Calculated properties

## unsupported w-ZnO(0001) film (P6_3mc, 6 cation layers), cell: 2×2, cell area: 36 Å², adsorbates per cell: 1 × (Cl⁻ on positive face + H⁺ on negative face)
PBEsol on r2SCAN+rVV10 geometries results
remark: not checked against measurements; unsure, as the film's gap is nearly or fully closed in r2SCAN+rVV10; sensitive to the arrangement of H
E_vac at the face with positive polarisation charge referenced to E_vac at the face with negative polarisation charge: -1.53 eV

## Pca2_1 ZrO2 (111) slab in vacuum (5 cation layers), polar axis along c, 1 HF adsorbed on each surface per 46 Å² cell
PBEsol on r2SCAN+rVV10 geometries results
remark: not checked against measurements; it may have no barrier to the lower form; sensitive to the arrangement of H; only metastable
E_vac at the face with positive polarisation charge referenced to E_vac at the face with negative polarisation charge: -1.17 eV

## Pca2_1 Hf0.5Zr0.5O2 (011) slab in vacuum (8 cation layers), 3 F⁻ added at the positive polar surface and 3 F replacing O at the negative one per 75 Å², 1×2 in-plane supercell, polar c axis, Hf planes alternating with Zr planes
r2SCAN on r2SCAN+rVV10 geometries results
remark: not checked against measurements; it may have no barrier to the lower form; only metastable
E_vac at the face with positive polarisation charge referenced to E_vac at the face with negative polarisation charge: -0.01 eV